* amorphous SiO2 with 4.1×10¹⁴ OH/cm², reaction O-H* + Al(iBu)3 → O-Al(iBu)2* + isobutane (Al(iBu)3 = triisobutylaluminium), 1.45 nm² surface unit cell, gas-phase pressure of 10 Pa: transition-state theory on optB88-vdW//r²SCAN+rVV10 (remark: r2SCAN+rVV10 missed its lab check on sticking probabilities; one patch of a glass that a learned potential made; the adsorbed and transition states count from slightly different forms of the surface; the reference surface relaxed to a lower form; the slab has a lower form) Arrhenius activation energy referenced to the adsorbed state at 250 °C 0.33 eV, log10 of the rate constant from the adsorbed state in s⁻¹ at 250 °C 8.5